Computed values

| compound | system | method | result |
|---|---|---|---|
| post-reaction complex of the gas-phase protolysis RhCl(CO)$_2$ + HI → RhI(CO)$_2$ + HCl | in the singlet electronic state | ωB97X-D3(BJ) | H–Cl distance (bond formed in the reaction) 1.31 angstrom; MBO of the H–Cl bond that forms in the reaction 0.86 |
| entrance-channel complex of the gas-phase HfCl$_4$ + B(OH)(OSiH$_3$)$_2$ → Hf(OB(OSiH$_3$)$_2$)Cl$_3$ + HCl reaction | singlet; second reactant: a molecular model of boron's hydroxyl; surface modeled: silica | ωB97X-D3(BJ) | H–Cl distance (bond formed in the reaction) 2.63 angstrom; MBO of the H–Cl bond that forms in the reaction 0.03 |
| pre-reaction adduct for gas-phase formation of W(OC$_6$H$_5$)Cl$_4$ and HCl from WCl$_5$ and C$_6$H$_5$OH | doublet; second reactant: a molecular model of a phenolic hydroxyl; surface modeled: an oxidised carbon mask, or a resist | ωB97X-D3(BJ) | H–Cl distance (bond formed in the reaction) 2.59 angstrom; MBO of the H–Cl bond that forms in the reaction 0.00 |
| first-order saddle point on the gas-phase protolysis pathway from ZrCl$_4$ + H$_2$O$_2$ to Zr(OOH)Cl$_3$ + HCl | on the singlet potential energy surface | ωB97X-D3(BJ) | distance between the H and Cl atoms of the bond being made 1.42 angstrom; Mayer bond order of the forming H-Cl bond 0.67 |